Computed values

PET-OMAD-S (machine-learned potential) gives orthorhombic TiTaGe<sub>2</sub>Si<sub>2</sub> (No. 22) a mean atomic volume of 14.9 Å3/atom.
DFT-PBE predicts that rhombohedral Cd<sub>2</sub>Al<sub>3</sub>CrS<sub>8</sub> (No. 166) has a bulk modulus of 80 GPa.